| Crystal | Symmetry | Case | Theory | Remark | Result |
|---|---|---|---|---|---|
| Cr2TiTe4 | C2/m | - | r²SCAN | - | net spin moment 1.14 μB per atom |
| K2Au4AsP | I-4 | 1 + 1 superlattice | HSE06 | doubtful | formation energy -0.38 eV per atom |